{"formula": "Y8P3Te4S", "sg": "R-3m", "xc": "r²SCAN+rVV10", "number of 4d electrons per yttrium atom in filled states": 2.1, "number of 3p electrons per phosphorus atom in filled states": 3.9, "P 3p-band center vs. EF (occupied states) [eV]": -3.46, "number of 5s electrons per tellurium atom in filled states": 1.6, "Te 5s-band center vs. EF (occupied states) [eV]": -12.36, "number of 5p electrons per tellurium atom in filled states": 4.6}
{"formula": "Ni5B2", "sg": "C2/c", "xc": "r2SCAN meta-GGA", "shear modulus G [GPa]": 86.1, "Young's modulus [GPa]": 232, "Poisson ratio": 0.35, "calculated density [g cm⁻³]": 8.26, "hydrostatic bulk modulus [GPa]": 249, "universal anisotropy": 0.86}